First-principles data

r²SCAN+rVV10 predicts that Sr2HgS3 (#139) has a net spin moment of 0.0 μB per atom.